Simulation summary

WC predicts that hexagonal Rb₂KAs [P6₃/mmc] ((0001) biaxial strain, ε = +0.5%) has a calculated E_g of 0.00 eV.